r2SCAN+rVV10 gives 3C-SiC(100) with an a-SiO$_{2}$ overlayer, slab 1 of 3 (remark: an idealized interface; not checked against measurements) an inverse interface capacitance 1/C$_{i}$ (ions relaxed) of 5.1 m²/F and an additional equivalent oxide thickness (EOT) including ionic relaxation of 1.7 Å.

r2SCAN+rVV10 gives hexagonal Ti(10$\bar{1}$0) with a zircon-type HfSiO$_{4}$(110) overlayer (remark: an idealized interface; this method failed its lab check) an inverse interface capacitance 1/C$_{i}$ (ions relaxed) of -0.7 m²/F and an additional equivalent oxide thickness (EOT) including ionic relaxation of -0.3 Å.

r2SCAN+rVV10 gives cubic FeCo(110) with an orthorhombic SrHfO$_{3}$(001) overlayer (remark: an idealized interface; this method failed its lab check) an inverse interface capacitance 1/C$_{i}$ (ions relaxed) of -0.4 m²/F and an additional equivalent oxide thickness (EOT) including ionic relaxation of -0.1 Å.

r2SCAN+rVV10 gives cubic FeCo(110) with an orthorhombic PbZrO$_{3}$(001) (distorted by relaxation) overlayer (remark: it rests on a soft mode; an idealized interface; this method failed its lab check) an inverse interface capacitance 1/C$_{i}$ (ions relaxed) of 0.6 m²/F and an additional equivalent oxide thickness (EOT) including ionic relaxation of 0.2 Å.